crystal & system & theory & remark & result \\
\hline
interstitial oxygen near the interface between amorphous HfO₂ and the underlying amorphous In₃GaZn₂O₈ & 5.1 Å from interface 1 in a-HfO₂, coordinated by 3 Hf and 1 O in the +2 charge state and by 3 Hf in the -2 charge state & HSE & one site in one model; the defect moves or rebonds away from this site & net spin moment, q = -1 1 μB; length of the shortest bond formed by the O atom, with Hf, charge state -1 2.098 angstrom; IAO charge of the O atom, charge state -1 -0.81 e; largest local magnetic moment by Hirshfeld analysis, on O, charge state -1 0.69 μB \\
N dangling bond (backed by two Si) near the interface of Si3N4 on GaN(1-100) & a-Si₃N₄ side of interface 2, d = 3.4 Å & HSE & one site in one model & net spin moment, q = +1 0.00 μB; nearest-neighbor distance of the N atom, to N, charge state +1 1.494 angstrom; IAO charge of the N atom, charge state +1 -0.75 e \\
an O vacancy near the interface of ZrO2/SiO2 on Si(001) & 2.3 Å into the amorphous SiO2 from interface 3, the second interface of SiO2 with ZrO2, at a site bonded to 2 Si & HSE & one site in one model & net spin moment, q = 0 0.00 μB; nearest Si–Si spacing across the vacancy for q = 0 2.42 angstrom \\
interstitial oxygen near the interface between amorphous Hf₀.₅Zr₀.₅O₂ and the underlying amorphous SiO₂ & depth of 1.2 Å in amorphous Hf₀.₅Zr₀.₅O₂ from interface 1, 3 Zr neighbor(s) in charge state +1, 3 Zr neighbor(s) in charge state -2 & HSE & one site in one model; the defect moves or rebonds away from this site & net spin moment, q = -2 0.00 μB; length of the shortest bond formed by the O atom, with Zr, charge state -2 2.056 angstrom; IAO charge of the O atom, charge state -2 -0.79 e \\
one H atom on free-standing graphene with a Stone-Wales defect & at the transition state for passing through & RPBE-D3(0) on r2SCAN+rVV10 geometries & bonds of the sheet break open & total magnetic moment 1 μB \\
Cu on Si's site near the interface of pseudomorphic Si0.75Ge0.25 on Si(001) & 2.0 Å into the Si from interface 1, at a site bonded to 4 Si & HSE & one site in one model & net spin moment, q = -2 1 μB; length of the shortest bond formed by the Cu atom, with Si, charge state -2 2.273 angstrom; IAO charge of the Cu atom, charge state -2 0.67 e; largest local magnetic moment by Hirshfeld analysis, on Cu, charge state -2 0.20 μB \\
near-interface oxygen vacancy in a-HfO₂/a-Al₂O₃ & z = 3.0 Å into a-HfO₂ (z = 0 at interface 1), bonding neighbors: 3 Hf & HSE & one site in one model & net spin moment, q = 0 0.00 μB; nearest Hf–Hf spacing across the vacancy for q = 0 3.17 angstrom \\
interstitial H near the interface of SiO2 on Si(001) & 0.5 Å into the Si from interface 1, bonded to 2 Si at charge +1, bonded to 1 Si at charge -1 & HSE & one site in one model & net spin moment, q = 0 1 μB; length of the shortest bond formed by the H atom, with Si, charge state 0 1.486 angstrom; IAO charge of the H atom, charge state 0 -0.08 e; largest local magnetic moment by Hirshfeld analysis, on Si, charge state 0 0.48 μB \\